According to r2SCAN, a Zn$_{4}$CuRhLa$_{2}$(001) slab in Amm2 (top layer La, then 2 Zn and Rh) has an electron work function of 2.46 eV.

At the r2SCAN level, a Ru$_{2}$FeTa(100) slab in Fm-3m (top layer 2 Ru, then TaFe) shows an electron work function of 4.08 eV.

At the r2SCAN level, a PtEuAs(001) slab in I4$_{1}$md (top layer half a layer of Eu, then As) shows an electron work function of 2.63 eV.

At the r2SCAN level, a Sc$_{7}$C$_{5}$(001) slab in C2/m (top layer half a layer of C, then Sc) shows an electron work function of 3.24 eV.